First-principles data

B2GP-PLYP-D3(BJ)//ωB97X-D3(BJ) predicts that the gas-phase ion-pair formation e⁻ + BH2(SiMe3) → BH2⁻ + SiMe3⁺ + e⁻ (remark: not checked against measurements; a ground state's spin is unsure) has a thermochemical threshold at 0 K of 9.64 eV.

scalar-relativistic r²SCAN predicts that the palladium–iridium neutral-atom pair in isolation (lowest electronic state found, interaction energy divided by the bare nuclear Coulomb repulsion) (remark: not checked against measurements; lacks spin-orbit coupling, which matters here) has a screening function φ(1.8 Å) of 8.89e-05, a screening function φ(2 Å) of -4.61e-05 and a screening function φ(2.2 Å) of -0.000108.

scalar-relativistic MP2 predicts that the magnesium–palladium neutral-atom pair in isolation (lowest electronic state found, relative to the separated-atom limit) (remark: not checked against measurements; less sure, as one determinant describes the pair poorly) has an interatomic potential energy U(r) at r = 0.6 Å of 604.4 eV.

transition-state theory on PBEsol with r²SCAN+rVV10's prefactor gives an individual Mo ad-atom on Mo(110) whose topmost layer has one in four atoms replaced by Ir (remark: not checked against measurements; the added element's arrangement is assumed; the prefactor is assumed, and may be tenfold off) an exchange rate per path with a surface atom at 25 °C of 9.2e-19 s⁻¹, an exchange rate per path with a surface atom at 100 °C of 1.3e-12 s⁻¹, an exchange rate per path with a surface atom at 250 °C of 1.3e-05 s⁻¹ and an exchange rate per path with a surface atom at 400 °C of 0.095 s⁻¹.